First-principles data

| Formula | Symmetry | Theory | Result |
|---|---|---|---|
| trigonal Hg3Se2Te | P3m1, trigonal | LC-ωPBE | calculated band gap 3.8 eV |
| HfTiGe2O8 | Pmmm | DD-RSH-CAM | calculated band gap 4.2 eV |
| tetragonal TaRb3O8 | I-42m, tetragonal | PBE0@PBE | calculated band gap 6.4 eV |
| In2AlGaSbAs3 | Cm | SCAN+rVV10 | E_f -0.3 eV/atom |